Calculations on YNb₂N₄ (space group Cmcm, No. 63) with r2SCAN yield a plasma frequency of 2.66 eV, a Fermi velocity vF (rms) of 4.18 ×10⁵ m/s, an electrical resistivity times electron MFP of 34.1 ×10⁻¹⁶ Ω m², an ωp,min of 1.33 eV, a maximum Drude plasma frequency of 4.14 eV and a resistivity × MFP along the best axis of 15.9 ×10⁻¹⁶ Ω m². With r²SCAN+rVV10, we obtain for La₄FeBi₂ (space group I4/mmm, No. 139) a plasma frequency of 2.89 eV, a Fermi velocity vF (rms) of 3.81 ×10⁵ m/s, an electrical resistivity times electron MFP of 24.8 ×10⁻¹⁶ Ω m², an ωp,min of 2.53 eV, a maximum Drude plasma frequency of 3.05 eV and a resistivity × MFP along the best axis of 23.5 ×10⁻¹⁶ Ω m². With r2SCAN, we obtain for LaScSe2 (space group R3m) a plasma frequency of 2.13 eV, a Fermi velocity vF (rms) of 3.59 ×10⁵ m/s, an electrical resistivity times electron MFP of 41.0 ×10⁻¹⁶ Ω m², an ωp,min of 1.69 eV, a maximum Drude plasma frequency of 2.31 eV and a resistivity × MFP along the best axis of 36.0 ×10⁻¹⁶ Ω m². Calculations on YRhAl₂ (space group Cmcm, No. 63) with r2SCAN yield a plasma frequency of 4.19 eV, a Fermi velocity vF (rms) of 4.53 ×10⁵ m/s, an electrical resistivity times electron MFP of 13.6 ×10⁻¹⁶ Ω m², an ωp,min of 3.64 eV, a maximum Drude plasma frequency of 4.55 eV and a resistivity × MFP along the best axis of 12.3 ×10⁻¹⁶ Ω m². With r2SCAN, we obtain for Cu2Au6Zn (space group P42/mnm) a plasma frequency of 7.11 eV, a Fermi velocity vF (rms) of 10.4 ×10⁵ m/s, an electrical resistivity times electron MFP of 10.6 ×10⁻¹⁶ Ω m², an ωp,min of 6.80 eV, a maximum Drude plasma frequency of 7.68 eV and a resistivity × MFP along the best axis of 9.33 ×10⁻¹⁶ Ω m². Calculations on ZrMoB3 (space group Cmcm) with r2SCAN yield a plasma frequency of 4.31 eV, a Fermi velocity vF (rms) of 5.51 ×10⁵ m/s, an electrical resistivity times electron MFP of 15.1 ×10⁻¹⁶ Ω m², an ωp,min of 3.80 eV, a maximum Drude plasma frequency of 4.57 eV and a resistivity × MFP along the best axis of 13.2 ×10⁻¹⁶ Ω m². Calculations on SrZn₄Si₂ (space group Cmmm, No. 65) with r2SCAN yield a plasma frequency of 5.39 eV, a Fermi velocity vF (rms) of 9.39 ×10⁵ m/s, an electrical resistivity times electron MFP of 16.8 ×10⁻¹⁶ Ω m², an ωp,min of 4.78 eV, a maximum Drude plasma frequency of 5.80 eV and a resistivity × MFP along the best axis of 15.6 ×10⁻¹⁶ Ω m². Calculations on Zr10RhSnSb4 (space group I422) with r2SCAN yield a plasma frequency of 2.18 eV, a Fermi velocity vF (rms) of 2.36 ×10⁵ m/s, an electrical resistivity times electron MFP of 26.8 ×10⁻¹⁶ Ω m², an ωp,min of 1.58 eV, a maximum Drude plasma frequency of 3.05 eV and a resistivity × MFP along the best axis of 15.0 ×10⁻¹⁶ Ω m². Calculations on Cr₂AlSi₃ (space group P4mm, No. 99) with r2SCAN yield a plasma frequency of 2.71 eV, a Fermi velocity vF (rms) of 3.50 ×10⁵ m/s, an electrical resistivity times electron MFP of 24.4 ×10⁻¹⁶ Ω m², an ωp,min of 2.11 eV, a maximum Drude plasma frequency of 2.97 eV and a resistivity × MFP along the best axis of 20.2 ×10⁻¹⁶ Ω m². Calculations on Nb₃Zn₂N (space group P4₁32, No. 213) with r2SCAN yield a plasma frequency of 1.71 eV, a Fermi velocity vF (rms) of 2.82 ×10⁵ m/s and an electrical resistivity times electron MFP of 49.4 ×10⁻¹⁶ Ω m². Calculations on NbRhAl (space group P6₃/mmc, No. 194) with r2SCAN yield a plasma frequency of 4.94 eV, a Fermi velocity vF (rms) of 5.90 ×10⁵ m/s, an electrical resistivity times electron MFP of 12.9 ×10⁻¹⁶ Ω m², an ωp,min of 4.02 eV, a maximum Drude plasma frequency of 6.40 eV and a resistivity × MFP along the best axis of 9.80 ×10⁻¹⁶ Ω m². With r2SCAN, we obtain for ScTi₂ (space group Cmcm, No. 63) a plasma frequency of 1.63 eV, a Fermi velocity vF (rms) of 2.21 ×10⁵ m/s, an electrical resistivity times electron MFP of 44.1 ×10⁻¹⁶ Ω m², an ωp,min of 0.67 eV, a maximum Drude plasma frequency of 2.50 eV and a resistivity × MFP along the best axis of 20.3 ×10⁻¹⁶ Ω m². With r2SCAN, we obtain for HfRhPd2 (space group P4/mmm) a plasma frequency of 4.28 eV, a Fermi velocity vF (rms) of 3.79 ×10⁵ m/s, an electrical resistivity times electron MFP of 11.7 ×10⁻¹⁶ Ω m², an ωp,min of 4.00 eV, a maximum Drude plasma frequency of 4.79 eV and a resistivity × MFP along the best axis of 8.78 ×10⁻¹⁶ Ω m². With r2SCAN, we obtain for Ni2CoSi (space group P21/m) a plasma frequency of 4.64 eV, a Fermi velocity vF (rms) of 3.38 ×10⁵ m/s, an electrical resistivity times electron MFP of 9.94 ×10⁻¹⁶ Ω m², an ωp,min of 4.21 eV, a maximum Drude plasma frequency of 5.34 eV and a resistivity × MFP along the best axis of 7.91 ×10⁻¹⁶ Ω m². Calculations on CrP₂O₇ (space group C2, No. 5) with r²SCAN+U yield a plasma frequency of 0.47 eV, a Fermi velocity vF (rms) of 1.15 ×10⁵ m/s, an electrical resistivity times electron MFP of 268 ×10⁻¹⁶ Ω m², an ωp,min of 0.44 eV, a maximum Drude plasma frequency of 0.51 eV and a resistivity × MFP along the best axis of 231 ×10⁻¹⁶ Ω m². Calculations on MgPd₃P (space group P2₁/c, No. 14) with r2SCAN yield a plasma frequency of 2.74 eV, a Fermi velocity vF (rms) of 3.20 ×10⁵ m/s, an electrical resistivity times electron MFP of 22.5 ×10⁻¹⁶ Ω m², an ωp,min of 2.26 eV, a maximum Drude plasma frequency of 3.19 eV and a resistivity × MFP along the best axis of 17.0 ×10⁻¹⁶ Ω m².